Calculated properties

- Zn-doped tetragonal (P42/nmc) ZrO2 with Zn on 3.12% of cation sites and compensating vacancies on 1.56% of O sites, clamped to the polar phase's (111) plane at +2% biaxial strain, in its own lowest orientation, one quasi-random Zr31ZnO63 cell: r2SCAN+rVV10 (remark: this method missed its lab check; the tetragonal cell is distorted, and is tetragonal only on average) mean static permittivity (at fixed strain) 35.5, static permittivity normal to the film (at fixed strain, with its fourfold axis at about 55° to the film's normal) 30.0, lowest principal static permittivity (at fixed strain) 20.2, middle principal static permittivity (at fixed strain) 38.9, highest principal static permittivity (at fixed strain) 47.3
- Gd-doped wurtzite GaN with Gd on 16.7% of cation sites, (0001) film at 0% biaxial strain, one quasi-random Ga40Gd8N48 cell: r2SCAN+rVV10 mean Born effective charge of Ga (perpendicular to c) 2.68 e, mean Born effective charge of Ga (along c) 2.78 e, mean Born effective charge of Gd (perpendicular to c) 3.21 e, mean Born effective charge of Gd (along c) 3.50 e, mean Born effective charge of N (perpendicular to c) -2.77 e, mean Born effective charge of N (along c) -2.90 e
- amorphous Ga2O3, O atom (bonded to 3 Ga; 2.50 Å from the defect) at an O vacancy holding one H (charge -1; as H on metal; the missing O was bonded to 4 Ga; nearest metals Ga at 1.2 Å, Ga at 1.5 Å, Ga at 3.2 Å, Ga at 3.4 Å and Ga at 3.4 Å): r2SCAN (remark: not checked against measurements; a learned potential made the glass; metals trap two of the electrons, and in HSE06 such forms are almost never as stable as charge +1; without the cell's charged background, about 0.2 eV higher per unit of positive charge; with the core hole its sign may differ) initial-state O 1s binding-energy shift (relative to its element's mean in the defect-free film) 0.19 eV, initial-state O 1s binding-energy shift (relative to the same atom without the defect) 0.19 eV
- amorphous InGaZnO4 quenched at 3 K/ps, Zn atom (bonded to 4 O; 3.31 Å from the defect) at interstitial H (charge -1; as H on metal; nearest metals Ga at 1.6 Å, In at 2.1 Å, Zn at 2.6 Å, Zn at 3.2 Å and Zn at 3.3 Å): LAK on r2SCAN geometries (remark: such values missed their lab check; a learned potential made the glass; usually not the lowest form at this charge; includes a lasting rearrangement of the glass) quadrupole coupling C_Q of ⁶⁷Zn -13.4 MHz
- a-SiO2 with OH coverage of 4.1 nm⁻², Hf atom (in C16H41HfN4; bonded to 4 N, and to O of the surface) of reacted Hf(NEt2)4 (turned into C16H41HfN4 (with H from the slab, on O)), coverage 0.34 per nm²: r2SCAN+rVV10 (remark: one small patch, and a learned potential made the glass; the surface is metastable, as it has a lower form; other products may be lower) shortest bond length Hf-N 2.01 Å, longest bond length Hf-N 2.45 Å, bond length Hf-O (to the surface) 2.14 Å, height above the adsorbate-free surface's top heavy atom 1.6 Å
- Pca2₁ Hf0.5Zr0.5O2 with 18.8% Sn on the cation sites, stress-free, one quasi-random Hf13Zr13Sn6O64 cell, uniform polarization reversal with the polar and spacer layers swapping roles: r2SCAN+rVV10 (remark: not checked against measurements) switching barrier 30.0 meV per formula unit, energy of the reversed state relative to the start, with the dopants left in place -3.6 meV per formula unit, spontaneous polarization (half the charge switched along c) 44.7 μC/cm²
- clean (0001)-oriented α-Al2O3 surface, Si atom (in C4H12NSi; bonded to 2 C and N, and to O of the surface) of the adsorbed product of the step SiMe2(NMe2)2 → SiMe2(NMe2)* + NMe2*, coverage 0.73 per nm²: r2SCAN ΔSCF on r2SCAN+rVV10 geometries (remark: not checked against measurements; the product may have lower forms) core-level Si 2p3/2 binding-energy shift (relative to Si bonded to 2 N and 2 C in gaseous SiMe2(NMe2)2) 0.70 eV, initial-state part of the Si 2p3/2 shift (relative to Si bonded to 2 N and 2 C in gaseous SiMe2(NMe2)2) 1.54 eV, final-state (screening) part of the Si 2p3/2 shift (relative to Si bonded to 2 N and 2 C in gaseous SiMe2(NMe2)2) -0.84 eV
- gaseous NiHF: ωB97M(2)//PBE0-D3(BJ) energy of the broken-symmetry singlet relative to the triplet 47.7 kJ/mol
- H-transfer step from adsorbed CH3CH2CH2CH to the Ru(10-15) surface, CH3CH2CH2CH* → CH3CH2CH2C* + H*: rev-vdW-DF2 (remark: not checked against measurements) reaction energy (each species adsorbed separately) -0.71 eV
- an O vacancy near the interface of monoclinic HfO2(001) on amorphous SiO2, 4.6 Å into the amorphous SiO2 from interface 2, at a site bonded to 2 Si: HISS (remark: one site in one model; not converged with the cell's size; the same calculation in HSE06 missed its lab check) effective correlation energy U (charge +1) -1.00 eV
- Al, vacancy-mediated Pd diffusion on the Al sublattice, path: the lowest for long-range travel: r2SCAN (remark: a rival form or path lies close; the same calculation in PBEsol missed its lab check) migration volume (positive if pressure raises the barrier) 4.7 Å³, slope of the migration barrier with tensile biaxial strain in the (111) plane (minimum over orientations) -61 meV/%, slope of the migration barrier with tensile biaxial strain in the (111) plane (maximum over orientations) -4 meV/%, slope of the migration barrier with tensile strain under uniaxial stress along [100] (minimum over orientations) -50 meV/%, slope of the migration barrier with tensile strain under uniaxial stress along [100] (maximum over orientations) 11 meV/%
- Al(N(CH3)2)3 + TiCl4 → Al(N(CH3)2)3Cl + TiCl3 (all species adsorbed, γ-TiAl(110), Al termination): harmonic transition-state theory on r2SCAN+rVV10//rev-vdW-DF2 (remark: the same calculation in rev-vdW-DF2 missed its lab check on barriers; the energy of spin polarization is rev-vdW-DF2's; the slab's lower magnetic state isn't used) log10 of the backward rate constant in s⁻¹ (300 °C, per site at unit coverages) 7.0
- amorphous Ta2O5 with 4.7×10¹⁴ OH/cm², reaction O-H* + Hf(NEtMe)4 → O-Hf(NEtMe)3* + HNEtMe (Hf(NEtMe)4 = tetrakis(ethylmethylamido)hafnium), 1.27 nm² cell, gas at 10 Pa: transition-state theory on rev-vdW-DF2//r2SCAN+rVV10 (remark: this method missed its lab check on sticking probabilities; an upper limit; crowded by its periodic images; no saddle was found; one patch of a glass that a learned potential made; the slab has a lower form) log10 of the net rate per site in s⁻¹, ignoring competing reactions (150 °C) 4.1, log10 of the net rate per site in s⁻¹, ignoring competing reactions (250 °C) 4.1, log10 of the net rate per site in s⁻¹, ignoring competing reactions (350 °C) 4.0, log10 of the net rate per site in s⁻¹, ignoring competing reactions (450 °C) 4.0
- the gas-phase ion-pair formation e⁻ + SiMe3(iBu) → SiMe3⁻ + iBu⁺ (rearranged) + e⁻: r2SCAN-D4//ωB97X-D3(BJ) (remark: not checked against measurements) thermochemical threshold energy at 0 K 9.22 eV
- the aqueous oxidation of the Si-Si bond of Si(SiH3)2(OH)-SiH3 (a cluster model of silicon) by H2SO5, 3 further explicit waters, etchant at 1 mol/L, its parts already together, an alternative to the lowest path found, one-step oxidation: r2SCAN-D4/SMD//B3LYP-D4 (remark: this method missed its lab check) Gibbs energy barrier at 25 °C (largest rise from the reactants or any minimum reached first) 63.2 kJ/mol
- amorphous Si3N4 with surface densities of 4.3 NH2 and 4.3 NH per nm², reaction N-H* + WF6 → N-WF5* + HF at a full inhibitor layer of acetylacetone (enol) (bound by Hacac + NH2* → C5H7O2* + NH3; 3.4 per nm²), less one molecule per cell,, 1.16 nm² cell: r2SCAN+rVV10 (remark: not checked against measurements; its edge-sharing tetrahedra may be unusually reactive; one patch of a glass that a learned potential made; the slab has a lower form) reaction energy (from the separated reactants to the adsorbed products) 0.92 eV, reaction energy (from the separated reactants to the separated products) 1.24 eV
- amorphous mixed oxide of indium, gallium and zinc in the atomic proportions 2:1:1, O atom (bonded to 3 In and 1 Ga at 1.93 to 2.44 Å), defect-free, quenched sample 4: HSE06 on r2SCAN geometries (remark: such values missed their lab check; a learned potential made the glass) quadrupole coupling C_Q of ¹⁷O -1.86 MHz
- hydroxylated monoclinic HfO2(-111), with 2.3 terminal OH and 2.3 bridging OH per nm², surface Hf atom (bonded to 6 O, and to O of the adsorbate; 1.6 Å below the adsorbate-free surface's top heavy atom) beside the adsorbed product of the step O-Hf(C5H5)(NMe2)2* + H2O → O-Hf(C5H5)(NMe2)(OH)* + HNMe2 (earlier: HfCp(NMe2)3 binds at O-H and loses NMe2 as HNMe2), coverage 0.76 per nm²: PBEsol ΔSCF on r2SCAN+rVV10 geometries (remark: its lab check passed, but had no case like this; the product may have lower forms; less sure for a transition metal in a compound) core-level Hf 4f7/2 binding-energy shift (relative to the substrate's own line) 0.16 eV
- isolated Ru adatom on Cu(111) covered with 0.25 ML of I: r2SCAN+rVV10 (remark: the adatom is metastable, as it's lower once it enters or rearranges the surface; functionals disagree on its spin; the added element's arrangement is assumed) distance to the nearest Cu atom (at its lowest site) 2.40 Å, height above the clean surface's outermost atom (at its lowest site) -0.28 Å, Bader charge (at its lowest site) 0.22 e, magnitude of its Hirshfeld spin moment (at its lowest site) 1.85 μB
- 4H-SiC, pair made of a H interstitial defect and a substitutional P impurity at the Si site, on the hexagonal site of Si, net spin 1 μB at charge +1 and 0 μB at charge 0, in a metastable form at charge +1: DD-r2SCAN (remark: one charge is never the lowest (negative U); such values missed their lab check) emission width at 0 K (electron capture at charge +1) 0.49 eV
- surface-bound SiCl2SiCl3 on (10-11)-oriented hexagonal MoSi2 with silicon termination: rev-vdW-DF2 (remark: this method missed its lab check) formation energy (against HCl(g), SiH4(g) and H2(g)) -4.91 eV
- Ru at the Σ11 (113)[1-10] symmetric tilt grain boundary in fcc Ir, one solute atom per 0.86 nm²: RPBE (remark: the same calculation in r2SCAN missed its lab check) segregation energy from a substitutional site in bulk Ir (negative if bound) (most stable site) -0.01 eV
- chd adsorbed on Mo(110) precovered with 10.7 H per nm², 1.12 nm² cell, chd: 1,3-cyclohexadiene: r2SCAN+rVV10//rev-vdW-DF2 (remark: the same calculation in rev-vdW-DF2 missed its lab check on clean surfaces) adsorption energy (negative if bound) -2.66 eV, change in adsorption energy from the clean surface (positive if weaker) 0.38 eV
- amorphous In2O3, O atom (bonded to 3 In at 2.06 to 2.16 Å), defect-free, quenched sample 3: r2SCAN with semicore states (remark: such values missed their lab check; a learned potential made the glass) quadrupole coupling C_Q of ¹⁷O -4.98 MHz